{"formula": "hydrogen interstitial defect in a-In-Zn-O, In/Zn = 5/1", "case": "174-atom supercell, sample 6", "xc": "HISS + transition-state theory with r2SCAN prefactors", "remark": "a learned potential made the glass; the activation energy is too high, to judge by measurements; the highest saddle's energy is only estimated", "log₁₀(D / cm² s⁻¹) in charge state +1 at 100 °C": -18.5, "log₁₀(D / cm² s⁻¹) in charge state +1 at 200 °C": -14.9, "log₁₀(D / cm² s⁻¹) in charge state +1 at 300 °C": -12.4, "log₁₀(D / cm² s⁻¹) in charge state +1 at 400 °C": -10.7}
{"formula": "hydrogen interstitial defect in a-In-Ga-O, In/Ga = 1/1", "case": "180-atom supercell, sample 7", "xc": "HSE06 (relaxed in HSE06) + transition-state theory with r2SCAN prefactors", "remark": "a learned potential made the glass; the activation energy is too high, to judge by measurements", "log₁₀(D / cm² s⁻¹) in charge state +1 at 100 °C": -22.9, "log₁₀(D / cm² s⁻¹) in charge state +1 at 200 °C": -18.3, "log₁₀(D / cm² s⁻¹) in charge state +1 at 300 °C": -15.2, "log₁₀(D / cm² s⁻¹) in charge state +1 at 400 °C": -13.1}
{"formula": "oxygen vacancy in amorphous In–Ga–O (In:Ga = 1:2)", "case": "180-atom supercell, sample 8", "xc": "HSE06 + transition-state theory with r2SCAN prefactors", "remark": "a learned potential made the glass; not checked against measurements; corrected for the glass's own relaxation; a lower path may be missing", "log D (base 10, D in cm²/s) at 100 °C with E_F pinned at the CBM and trapping in the 0 charge state": -28.1, "log D (base 10, D in cm²/s) at 200 °C with E_F pinned at the CBM and trapping in the 0 charge state": -22.2, "log D (base 10, D in cm²/s) at 300 °C with E_F pinned at the CBM and trapping in the 0 charge state": -18.3, "log D (base 10, D in cm²/s) at 400 °C with E_F pinned at the CBM and trapping in the 0 charge state": -15.5}
{"formula": "interstitial H in a-InGaZnO4 at a reduced density of 5.24 g/cm³", "case": "168-atom supercell, sample 7", "xc": "DD-PBE0 + transition-state theory with r2SCAN prefactors", "remark": "a learned potential made the glass; the activation energy is too high, to judge by measurements", "log₁₀(D / cm² s⁻¹) in charge state +1 at 100 °C": -18.1, "log₁₀(D / cm² s⁻¹) in charge state +1 at 200 °C": -14.4, "log₁₀(D / cm² s⁻¹) in charge state +1 at 300 °C": -12.1, "log₁₀(D / cm² s⁻¹) in charge state +1 at 400 °C": -10.5}
{"formula": "oxygen vacancy in amorphous Ga–Zn–O (Ga:Zn = 2:1)", "case": "168-atom supercell, sample 2", "xc": "HSE06 + transition-state theory with r2SCAN prefactors", "remark": "a learned potential made the glass; not checked against measurements", "log₁₀(D / cm² s⁻¹) in charge state +2 at 100 °C": -22.1, "log₁₀(D / cm² s⁻¹) in charge state +2 at 200 °C": -17.5, "log₁₀(D / cm² s⁻¹) in charge state +2 at 300 °C": -14.4, "log₁₀(D / cm² s⁻¹) in charge state +2 at 400 °C": -12.2}
{"formula": "oxygen vacancy in amorphous Ga–Zn–O (Ga:Zn = 1:5)", "case": "mean value over samples", "xc": "r2SCAN + transition-state theory", "remark": "a learned potential made the glass; not checked against measurements", "log D (base 10, D in cm²/s) at 100 °C with E_F pinned at the CBM and trapping in the 0 charge state": -21.0, "log D (base 10, D in cm²/s) at 200 °C with E_F pinned at the CBM and trapping in the 0 charge state": -16.9, "log D (base 10, D in cm²/s) at 300 °C with E_F pinned at the CBM and trapping in the 0 charge state": -14.2, "log D (base 10, D in cm²/s) at 400 °C with E_F pinned at the CBM and trapping in the 0 charge state": -12.3}
{"formula": "H at an interstitial site in amorphous In-Ga-Zn oxide (In:Ga:Zn = 1:3:6 at. ratio)", "case": "mean value over samples", "xc": "HSE06 + transition-state theory with r2SCAN prefactors", "remark": "a learned potential made the glass; the activation energy is too high, to judge by measurements", "log₁₀(D / cm² s⁻¹) in charge state +1 at 100 °C": -16.7, "log₁₀(D / cm² s⁻¹) in charge state +1 at 200 °C": -13.4, "log₁₀(D / cm² s⁻¹) in charge state +1 at 300 °C": -11.3, "log₁₀(D / cm² s⁻¹) in charge state +1 at 400 °C": -9.9}
{"formula": "O-site vacancy in amorphous quaternary In–Ga–Zn–O, In:Ga:Zn = 1:4:1", "case": "174-atom supercell, sample 7", "xc": "r2SCAN + transition-state theory", "remark": "a learned potential made the glass; not checked against measurements", "log₁₀(D / cm² s⁻¹) in charge state +2 at 100 °C": -23.5, "log₁₀(D / cm² s⁻¹) in charge state +2 at 200 °C": -19.1, "log₁₀(D / cm² s⁻¹) in charge state +2 at 300 °C": -16.2, "log₁₀(D / cm² s⁻¹) in charge state +2 at 400 °C": -14.2}
{"formula": "interstitial H in amorphous In-Ga-Zn oxide (In:Ga:Zn = 2:1:2)", "case": "161-atom sample no. 1", "xc": "HISS + transition-state theory with r2SCAN prefactors", "remark": "a learned potential made the glass; the activation energy is too high, to judge by measurements", "log₁₀(D / cm² s⁻¹) in charge state +1 at 100 °C": -16.6, "log₁₀(D / cm² s⁻¹) in charge state +1 at 200 °C": -13.3, "log₁₀(D / cm² s⁻¹) in charge state +1 at 300 °C": -11.2, "log₁₀(D / cm² s⁻¹) in charge state +1 at 400 °C": -9.7}
{"formula": "hydrogen interstitial defect in a-In-Ga-O, In/Ga = 1/5", "case": "180-atom supercell, sample 2", "xc": "DD-PBE0 + transition-state theory with r2SCAN prefactors", "remark": "a learned potential made the glass; the activation energy is too high, to judge by measurements", "log D (base 10, D in cm²/s) at 100 °C with E_F pinned at the CBM and trapping in the -1 charge state": -28.6, "log D (base 10, D in cm²/s) at 200 °C with E_F pinned at the CBM and trapping in the -1 charge state": -23.0, "log D (base 10, D in cm²/s) at 300 °C with E_F pinned at the CBM and trapping in the -1 charge state": -19.4, "log D (base 10, D in cm²/s) at 400 °C with E_F pinned at the CBM and trapping in the -1 charge state": -16.8}
{"formula": "O-site vacancy in amorphous quaternary In–Ga–Zn–O, In:Ga:Zn = 1:1:4", "case": "156-atom supercell, sample 5", "xc": "DD-PBE0 + transition-state theory with r2SCAN prefactors", "remark": "a learned potential made the glass; not checked against measurements; the highest saddle's energy is only estimated; corrected for the glass's own relaxation", "log D (base 10, D in cm²/s) at 100 °C with E_F pinned at the CBM and trapping in the 0 charge state": -27.1, "log D (base 10, D in cm²/s) at 200 °C with E_F pinned at the CBM and trapping in the 0 charge state": -21.5, "log D (base 10, D in cm²/s) at 300 °C with E_F pinned at the CBM and trapping in the 0 charge state": -17.9, "log D (base 10, D in cm²/s) at 400 °C with E_F pinned at the CBM and trapping in the 0 charge state": -15.2}
{"formula": "an O vacancy in amorphous In-Zn oxide (In:Zn = 1:2)", "case": "156-atom sample no. 1", "xc": "HSE06 + transition-state theory with r2SCAN prefactors", "remark": "a learned potential made the glass; not checked against measurements", "log₁₀(D / cm² s⁻¹) in charge state +2 at 100 °C": -19.7, "log₁₀(D / cm² s⁻¹) in charge state +2 at 200 °C": -15.7, "log₁₀(D / cm² s⁻¹) in charge state +2 at 300 °C": -13.2, "log₁₀(D / cm² s⁻¹) in charge state +2 at 400 °C": -11.4}
{"formula": "an O vacancy in amorphous In-Ga-Zn oxide (In:Ga:Zn = 2:1:3)", "case": "162-atom sample no. 3", "xc": "r2SCAN + transition-state theory", "remark": "a learned potential made the glass; not checked against measurements; a lower path may be missing", "log₁₀(D / cm² s⁻¹) in charge state +2 at 100 °C": -18.9, "log₁₀(D / cm² s⁻¹) in charge state +2 at 200 °C": -15.1, "log₁₀(D / cm² s⁻¹) in charge state +2 at 300 °C": -12.6, "log₁₀(D / cm² s⁻¹) in charge state +2 at 400 °C": -10.9}
{"formula": "H at an interstitial site in amorphous In-Ga-Zn oxide (In:Ga:Zn = 1:1:2 at. ratio)", "case": "mean value over samples", "xc": "r2SCAN + transition-state theory", "remark": "a learned potential made the glass; the activation energy is too high, to judge by measurements", "log₁₀(D / cm² s⁻¹) in charge state +1 at 100 °C": -17.3, "log₁₀(D / cm² s⁻¹) in charge state +1 at 200 °C": -14.0, "log₁₀(D / cm² s⁻¹) in charge state +1 at 300 °C": -11.9, "log₁₀(D / cm² s⁻¹) in charge state +1 at 400 °C": -10.4}
{"formula": "H at an interstitial site in amorphous In-Ga-Zn oxide (In:Ga:Zn = 3:1:1 at. ratio)", "case": "mean value over samples", "xc": "HISS + transition-state theory with r2SCAN prefactors", "remark": "a learned potential made the glass; the activation energy is too high, to judge by measurements", "log₁₀(D / cm² s⁻¹) in charge state +1 at 100 °C": -19.3, "log₁₀(D / cm² s⁻¹) in charge state +1 at 200 °C": -15.4, "log₁₀(D / cm² s⁻¹) in charge state +1 at 300 °C": -12.9, "log₁₀(D / cm² s⁻¹) in charge state +1 at 400 °C": -11.2}
{"formula": "O-site vacancy in amorphous quaternary In–Ga–Zn–O, In:Ga:Zn = 10:1:1", "case": "177-atom supercell, sample 4", "xc": "HISS + transition-state theory with r2SCAN prefactors", "remark": "a learned potential made the glass; not checked against measurements; a lower path may be missing", "log₁₀(D / cm² s⁻¹) in charge state +2 at 100 °C": -19.8, "log₁₀(D / cm² s⁻¹) in charge state +2 at 200 °C": -16.0, "log₁₀(D / cm² s⁻¹) in charge state +2 at 300 °C": -13.6, "log₁₀(D / cm² s⁻¹) in charge state +2 at 400 °C": -11.8}
{"formula": "hydrogen interstitial defect in a-In-Zn-O, In/Zn = 1/1", "case": "162-atom supercell, sample 7", "xc": "HSE06 + transition-state theory with r2SCAN prefactors", "remark": "a learned potential made the glass; the activation energy is too high, to judge by measurements", "log₁₀(D / cm² s⁻¹) in charge state +1 at 100 °C": -16.8, "log₁₀(D / cm² s⁻¹) in charge state +1 at 200 °C": -13.6, "log₁₀(D / cm² s⁻¹) in charge state +1 at 300 °C": -11.5, "log₁₀(D / cm² s⁻¹) in charge state +1 at 400 °C": -10.0}
{"formula": "hydrogen interstitial defect in a-Ga-Zn-O, Ga/Zn = 5/1", "case": "174-atom supercell, sample 3", "xc": "HSE06 (relaxed in HSE06) + transition-state theory with r2SCAN prefactors", "remark": "a learned potential made the glass; the activation energy is too high, to judge by measurements", "log D (base 10, D in cm²/s) at 100 °C with E_F pinned at the CBM and trapping in the -1 charge state": -19.9, "log D (base 10, D in cm²/s) at 200 °C with E_F pinned at the CBM and trapping in the -1 charge state": -15.8, "log D (base 10, D in cm²/s) at 300 °C with E_F pinned at the CBM and trapping in the -1 charge state": -13.2, "log D (base 10, D in cm²/s) at 400 °C with E_F pinned at the CBM and trapping in the -1 charge state": -11.4}
{"formula": "H at an interstitial site in amorphous In-Ga-Zn oxide (In:Ga:Zn = 4:2:3 at. ratio)", "case": "168-atom supercell, sample 5", "xc": "HSE06 + transition-state theory with r2SCAN prefactors", "remark": "a learned potential made the glass; the activation energy is too high, to judge by measurements; the highest saddle's energy is only estimated", "log₁₀(D / cm² s⁻¹) in charge state +1 at 100 °C": -20.3, "log₁₀(D / cm² s⁻¹) in charge state +1 at 200 °C": -16.0, "log₁₀(D / cm² s⁻¹) in charge state +1 at 300 °C": -13.2, "log₁₀(D / cm² s⁻¹) in charge state +1 at 400 °C": -11.2}
{"formula": "hydrogen interstitial defect in a-Ga-Zn-O, Ga/Zn = 1/2", "case": "156-atom supercell, sample 6", "xc": "HISS + transition-state theory with r2SCAN prefactors", "remark": "a learned potential made the glass; the activation energy is too high, to judge by measurements; a lower path may be missing", "log D (base 10, D in cm²/s) at 100 °C with E_F pinned at the CBM and trapping in the -1 charge state": -22.8, "log D (base 10, D in cm²/s) at 200 °C with E_F pinned at the CBM and trapping in the -1 charge state": -18.2, "log D (base 10, D in cm²/s) at 300 °C with E_F pinned at the CBM and trapping in the -1 charge state": -15.2, "log D (base 10, D in cm²/s) at 400 °C with E_F pinned at the CBM and trapping in the -1 charge state": -13.0}
{"formula": "oxygen vacancy in amorphous In–Zn–O (In:Zn = 1:3)", "case": "mean value over samples", "xc": "r2SCAN + transition-state theory", "remark": "a learned potential made the glass; not checked against measurements", "log₁₀(D / cm² s⁻¹) in charge state +2 at 100 °C": -17.8, "log₁₀(D / cm² s⁻¹) in charge state +2 at 200 °C": -14.3, "log₁₀(D / cm² s⁻¹) in charge state +2 at 300 °C": -12.0, "log₁₀(D / cm² s⁻¹) in charge state +2 at 400 °C": -10.5}
{"formula": "oxygen vacancy in amorphous In–Zn–O (In:Zn = 2:1)", "case": "168-atom supercell, sample 1", "xc": "DD-PBE0 + transition-state theory with r2SCAN prefactors", "remark": "a learned potential made the glass; not checked against measurements", "log₁₀(D / cm² s⁻¹) in charge state +2 at 100 °C": -11.9, "log₁₀(D / cm² s⁻¹) in charge state +2 at 200 °C": -9.5, "log₁₀(D / cm² s⁻¹) in charge state +2 at 300 °C": -7.9, "log₁₀(D / cm² s⁻¹) in charge state +2 at 400 °C": -6.9}
{"formula": "H at an interstitial site in amorphous In-Ga-Zn oxide (In:Ga:Zn = 5:1:6 at. ratio)", "case": "162-atom supercell, sample 5", "xc": "HISS + transition-state theory with r2SCAN prefactors", "remark": "a learned potential made the glass; the activation energy is too high, to judge by measurements", "log₁₀(D / cm² s⁻¹) in charge state +1 at 100 °C": -15.6, "log₁₀(D / cm² s⁻¹) in charge state +1 at 200 °C": -12.7, "log₁₀(D / cm² s⁻¹) in charge state +1 at 300 °C": -10.8, "log₁₀(D / cm² s⁻¹) in charge state +1 at 400 °C": -9.4}
{"formula": "O-site vacancy in amorphous quaternary In–Ga–Zn–O, In:Ga:Zn = 1:3:2", "case": "168-atom supercell, sample 1", "xc": "HSE06 + transition-state theory with r2SCAN prefactors", "remark": "a learned potential made the glass; not checked against measurements; corrected for the glass's own relaxation", "log D (base 10, D in cm²/s) at 100 °C with E_F pinned at the CBM and trapping in the 0 charge state": -23.5, "log D (base 10, D in cm²/s) at 200 °C with E_F pinned at the CBM and trapping in the 0 charge state": -18.8, "log D (base 10, D in cm²/s) at 300 °C with E_F pinned at the CBM and trapping in the 0 charge state": -15.8, "log D (base 10, D in cm²/s) at 400 °C with E_F pinned at the CBM and trapping in the 0 charge state": -13.7}
{"formula": "H at an interstitial site in amorphous In-Ga-Zn oxide (In:Ga:Zn = 2:3:1 at. ratio)", "case": "mean value over samples", "xc": "HSE06 (relaxed in HSE06) + transition-state theory with r2SCAN prefactors", "remark": "a learned potential made the glass; the activation energy is too high, to judge by measurements", "log D (base 10, D in cm²/s) at 100 °C with E_F pinned at the CBM and trapping in the -1 charge state": -19.8, "log D (base 10, D in cm²/s) at 200 °C with E_F pinned at the CBM and trapping in the -1 charge state": -16.0, "log D (base 10, D in cm²/s) at 300 °C with E_F pinned at the CBM and trapping in the -1 charge state": -13.5, "log D (base 10, D in cm²/s) at 400 °C with E_F pinned at the CBM and trapping in the -1 charge state": -11.7}
{"formula": "V_O in a-In2O3", "case": "mean value over samples", "xc": "HISS + transition-state theory with r2SCAN prefactors", "remark": "a learned potential made the glass; not checked against measurements", "log D (base 10, D in cm²/s) at 100 °C with E_F pinned at the CBM and trapping in the 0 charge state": -18.2, "log D (base 10, D in cm²/s) at 200 °C with E_F pinned at the CBM and trapping in the 0 charge state": -14.6, "log D (base 10, D in cm²/s) at 300 °C with E_F pinned at the CBM and trapping in the 0 charge state": -12.2, "log D (base 10, D in cm²/s) at 400 °C with E_F pinned at the CBM and trapping in the 0 charge state": -10.6}
{"formula": "oxygen vacancy in amorphous Ga–Zn–O (Ga:Zn = 1:1)", "case": "162-atom supercell, sample 2", "xc": "HISS + transition-state theory with r2SCAN prefactors", "remark": "a learned potential made the glass; not checked against measurements; corrected for the glass's own relaxation", "log₁₀(D / cm² s⁻¹) in charge state +2 at 100 °C": -29.9, "log₁₀(D / cm² s⁻¹) in charge state +2 at 200 °C": -23.9, "log₁₀(D / cm² s⁻¹) in charge state +2 at 300 °C": -20.1, "log₁₀(D / cm² s⁻¹) in charge state +2 at 400 °C": -17.4}
{"formula": "an O vacancy in amorphous In-Zn oxide (In:Zn = 1:5)", "case": "150-atom sample no. 2", "xc": "HSE06 + transition-state theory with r2SCAN prefactors", "remark": "a learned potential made the glass; not checked against measurements; a lower path may be missing", "log₁₀(D / cm² s⁻¹) in charge state +2 at 100 °C": -24.3, "log₁₀(D / cm² s⁻¹) in charge state +2 at 200 °C": -19.2, "log₁₀(D / cm² s⁻¹) in charge state +2 at 300 °C": -15.9, "log₁₀(D / cm² s⁻¹) in charge state +2 at 400 °C": -13.6}